When a neutral missing magnesium atom in MgY4AuZn2 [R-3m] (32-site supercell) is calculated with DFT (PBEsol), the density of states within about 0.4 eV of the Fermi level is 0.888 states/eV per atom. When the neutral hydrogen interstitial in YPtZnAl2 [I4mm] (25-site supercell) is calculated with r2SCAN+SOC, the density of states within about 0.4 eV of the Fermi level is 0.431 states/eV per atom. We ran DFT-LDA on a neutral iridium-on-tin antisite defect in U2Ir2Sn [P4/mbm] (30-site supercell) and found that its density of states within about 0.4 eV of the Fermi level is 2.303 states/eV per atom, its spin polarisation near the Fermi level is 33.35 %, its net spin moment of the cell is 8.575 μB and its largest spin moment on one atom is 0.685 μB. When copper on the germanium site in L12 Fe3Ge (1 out of 8) is calculated with DFT (r2SCAN), the density of states within about 0.4 eV of the Fermi level is 0.487 states/eV per atom, the spin polarisation near the Fermi level is -10.63 % and the largest spin moment on one atom is 2.702 μB. We ran r2SCAN+SOC on theta-Al2Cu and found that its density of states within about 0.4 eV of the Fermi level is 0.319 states/eV per atom. When Y5S6 [C2/m] is calculated with r2SCAN+SOC, the density of states within about 0.4 eV of the Fermi level is 0.346 states/eV per atom. When a neutral missing ytterbium atom in lanthanum ytterbium oxide perovskite (40-site supercell) is calculated with DFT (r2SCAN), the density of states within about 0.4 eV of the Fermi level is 0.805 states/eV per atom. When platinum on the tantalum site (site 1 of 2) in 4Hb-tantalum(IV) sulfide (1 out of 12) is calculated with r2SCAN+rVV10+SOC, the density of states within about 0.4 eV of the Fermi level is 0.459 states/eV per atom. We ran r2SCAN+rVV10 on BaFeNiP2 [C2] and found that its density of states within about 0.4 eV of the Fermi level is 0.520 states/eV per atom and its largest spin moment on one atom is 2.354 μB. When Ba2Ir2Al7In [P2/m] is calculated with DFT (r2SCAN) (remark: doubtful), the density of states within about 0.4 eV of the Fermi level is 0.301 states/eV per atom. We ran r2SCAN+D3(BJ)-ATM+SOC on tantalum on the scandium site (site 1 of 2) in Sc4InSnC2 [P-6m2] (1 out of 16) and found that its density of states within about 0.4 eV of the Fermi level is 0.391 states/eV per atom. When Zr2Ta3Ir [P63/mmc] is calculated with HISS, the density of states within about 0.4 eV of the Fermi level is 0.426 states/eV per atom. We ran r2SCAN+rVV10 on iron on the rhodium site in TiRh3 [P63/mmc] (1 out of 18) and found that its density of states within about 0.4 eV of the Fermi level is 0.787 states/eV per atom, its spin polarisation near the Fermi level is 0.60 %, its net spin moment of the cell is 3.524 μB and its largest spin moment on one atom is 3.229 μB. We ran DFT (PBEsol) on bismuth on the selenium site (site 1 of 6) in TaMo3Se6Te2 [P3m1] (1 out of 18) and found that its density of states within about 0.4 eV of the Fermi level is 0.412 states/eV per atom, its net spin moment of the cell is 0.000 μB and its largest spin moment on one atom is 0.000 μB. We ran DFT (PBEsol) on a neutral cobalt-on-ruthenium antisite defect (site 2 of 3) in Ca2Ru3CoGe4 [P-4m2] (30-site supercell) and found that its density of states within about 0.4 eV of the Fermi level is 0.585 states/eV per atom. When Cd substituting for Ni in V3Ni [Pm-3n] (1 in 8) is calculated with r2SCAN-L, the density of states within about 0.4 eV of the Fermi level is 1.349 states/eV per atom. We ran SOGGA on D019 Ti3In and found that its density of states within about 0.4 eV of the Fermi level is 1.286 states/eV per atom. When magnesium on the zinc site in Hf4ZnN3 [P63/mmc] (1 out of 6) is calculated with BEEF-vdW, the density of states within about 0.4 eV of the Fermi level is 0.355 states/eV per atom. When Y4Fe4InGa [C2/m] is calculated with SOGGA11, the density of states within about 0.4 eV of the Fermi level is 1.026 states/eV per atom. When a neutral missing niobium atom in Ti3Ta4NbC4 [P3m1] (48-site supercell) is calculated with DFT (r2SCAN), the density of states within about 0.4 eV of the Fermi level is 0.621 states/eV per atom. We ran HSE12s on a neutral missing aluminum atom (site 1 of 7) in Co3Ni4Al7 [Pm] (28-site supercell) and found that its density of states within about 0.4 eV of the Fermi level is 0.312 states/eV per atom. When a (1 1 0)-oriented surface of platinum digermanide (PtGe2) [Pnnm] (d_slab = 8.5 Å) is calculated with HSEsol, the density of states within about 0.4 eV of the Fermi level is 0.267 states/eV per atom. When MgTi4InC2 [P-6m2] is calculated with WC, the density of states within about 0.4 eV of the Fermi level is 0.612 states/eV per atom. We ran hybrid DFT (HSE06) on a neutral Ga vacancy in SrZn3Ga [I4mm] (25-atom cell) and found that its density of states within about 0.4 eV of the Fermi level is 0.379 states/eV per atom. We ran SG4 on zinc on the indium site in Mg2NbIn [P4/mmm] (1 out of 8) and found that its density of states within about 0.4 eV of the Fermi level is 0.415 states/eV per atom. We ran DFT (PBEsol) on a neutral missing vanadium atom in Ti5VAu2 [P-4m2] (32-site supercell) and found that its density of states within about 0.4 eV of the Fermi level is 1.104 states/eV per atom. We ran DFT (r2SCAN) on gallium on the arsenic site in Hf4IrAs [P4/mcc] (1 out of 4) and found that its density of states within about 0.4 eV of the Fermi level is 0.859 states/eV per atom. When rhodium on the cobalt site in MoIr2Co [Cmcm] (1 out of 8) is calculated with r2SCAN+rVV10, the density of states within about 0.4 eV of the Fermi level is 0.788 states/eV per atom. We ran HISS on a neutral missing boron atom in Y2Pd6B [P4/mmm] (36-site supercell) and found that its density of states within about 0.4 eV of the Fermi level is 0.187 states/eV per atom. When C11b Ti2Pd is calculated with DFT-LDA, the density of states within about 0.4 eV of the Fermi level is 0.809 states/eV per atom. We ran MN15-L on La2Pd3AlSi4 [P-4m2] and found that its density of states within about 0.4 eV of the Fermi level is 0.325 states/eV per atom. When cadmium on the nickel site in Cu2NiAsS4 [I-42m] (1 out of 4) is calculated with DFT (r2SCAN), the density of states within about 0.4 eV of the Fermi level is 0.444 states/eV per atom.